Calculated properties

r2SCAN+rVV10 run on clean (110) face of GaAs, reaction Te (adatom) + As (top layer) → Te (top layer) + As (adatom) (an adatom's exchange into the top layer), surface cell area 1.35 nm² finished: zero-point correction to the reaction energy = -0.01 eV
r2SCAN+rVV10 run on (0001)-oriented α-Al2O3 with a hydroxylated surface, 15.3 bridge-bonded OH per nm², reaction O-AlMe2* + O3 → O-AlMe(OOOMe)* (oxidant's insertion; following O-H* + AlMe3 → O-AlMe2* + CH4; the grafted Al is bonded to one O and one OH of the surface), surface cell area 1.37 nm² finished: zero-point correction to the reaction energy (from the separated reactants to the product) = 0.18 eV